Computed values

[r2SCAN+U] MgMn3O4 (No. 221), neutral manganese vacancy (V_Mn): net moment change per monovacancy (ΔM_vac) = 3 Bohr magnetons
[RPBE] ZnPbBiAs(01-15) (No. 160) (remark: perhaps lowered by a distortion): surface energy per unit area = 0.13 J/m^2